Computed values

When wurtzite GaN with Zn on 8.33% of the cation sites and Si on 8.33% of the cation sites ((0001) film at 0% biaxial strain, one quasi-random Ga40Zn4Si4N48 cell) is calculated with LDA (remark: the same calculation in r2SCAN+rVV10 missed its lab check), the high-frequency relative permittivity ε_∞ perpendicular to c is 5.64 and the ion-clamped dielectric constant parallel to c is 5.85.
We ran r²SCAN on wurtzite AlN with Sr on 12.5% of the cation sites and Si on 12.5% of the cation sites (stress-free, one quasi-random Al36Sr6Si6N48 cell) (remark: the same calculation in r2SCAN+rVV10 missed its lab check) and found that its high-frequency relative permittivity ε_∞ perpendicular to c is 4.57 and its ion-clamped dielectric constant parallel to c is 4.64.
When wurtzite-structure AlN containing 8.33 at.% magnesium and 4.17 at.% vanadium relative to total cations (zero stress, one Al42Mg4V2N48 special quasirandom structure (SQS)) is calculated with PBEsol (remark: the same calculation in r2SCAN+rVV10 missed its lab check), the high-frequency relative permittivity ε_∞ perpendicular to c is 4.92 and the ion-clamped dielectric constant parallel to c is 5.21.
When wurtzite Al0.67Sc0.33N with 4.17% Be on the cation sublattice and 4.17% O on the anion sublattice (zero stress, one Al30Sc16Be2N46O2 special quasirandom structure (SQS)) is calculated with r²SCAN+rVV10 (remark: this method missed its lab check), the high-frequency relative permittivity ε_∞ perpendicular to c is 4.90 and the ion-clamped dielectric constant parallel to c is 5.14.
When wurtzite-structure AlN containing 8.33 at.% boron and 8.33 at.% yttrium relative to total cations (zero stress, one Al40B4Y4N48 special quasirandom structure (SQS)) is calculated with LDA (remark: the same calculation in r2SCAN+rVV10 missed its lab check), the high-frequency relative permittivity ε_∞ perpendicular to c is 4.93 and the ion-clamped dielectric constant parallel to c is 5.05.
We ran LDA on wurtzite-structure AlN containing 4.17 at.% lithium and 8.33 at.% hafnium relative to total cations (zero stress, one Al42Hf4Li2N48 special quasirandom structure (SQS)) (remark: the same calculation in r2SCAN+rVV10 missed its lab check) and found that its high-frequency relative permittivity ε_∞ perpendicular to c is 4.79 and its ion-clamped dielectric constant parallel to c is 5.05.
We ran PBEsol on wurtzite-type Al0.67Sc0.33N with gadolinium substituted on 2.08% of the cation sites (zero stress, one Al31Sc16GdN48 special quasirandom structure (SQS)) (remark: the same calculation in r2SCAN+rVV10 missed its lab check) and found that its high-frequency relative permittivity ε_∞ perpendicular to c is 5.50 and its ion-clamped dielectric constant parallel to c is 5.79.
When Li-substituted wurtzite Zn0.67Mg0.33O, 4.17% on cation sites, with 2.08% of O sites vacant to compensate (zero stress, one Zn30Mg16Li2O47 special quasirandom structure (SQS)) is calculated with r²SCAN+rVV10 (remark: this method missed its lab check), the high-frequency relative permittivity ε_∞ perpendicular to c is 3.59 and the ion-clamped dielectric constant parallel to c is 3.66.
We ran HSE06 on wurtzite AlN with Zn on 2.08% of the cation sites and O on 2.08% of the anion sites (stress-free, one quasi-random Al47ZnN47O cell) (remark: the same calculation in r2SCAN+rVV10 missed its lab check) and found that its high-frequency relative permittivity ε_∞ perpendicular to c is 4.12 and its ion-clamped dielectric constant parallel to c is 4.30.
When wurtzite-type Al0.67Sc0.33N with boron substituted on 8.33% of the cation sites ((0001) film, -2% biaxial strain, one Al28Sc16B4N48 SQS) is calculated with r²SCAN+rVV10 (remark: this method missed its lab check), the high-frequency relative permittivity ε_∞ perpendicular to c is 5.10 and the ion-clamped dielectric constant parallel to c is 5.30.
When wurtzite-structure AlN containing 25 at.% beryllium and 25 at.% germanium relative to total cations (zero stress, one Al24Be12Ge12N48 special quasirandom structure (SQS)) is calculated with PBEsol (remark: the same calculation in r2SCAN+rVV10 missed its lab check), the high-frequency relative permittivity ε_∞ perpendicular to c is 5.04 and the ion-clamped dielectric constant parallel to c is 5.25.
When wurtzite-structure AlN containing 8.33 at.% gallium and 8.33 at.% lutetium relative to total cations (zero stress, one Al40Ga4Lu4N48 special quasirandom structure (SQS)) is calculated with PBEsol (remark: the same calculation in r2SCAN+rVV10 missed its lab check), the high-frequency relative permittivity ε_∞ perpendicular to c is 4.92 and the ion-clamped dielectric constant parallel to c is 5.11.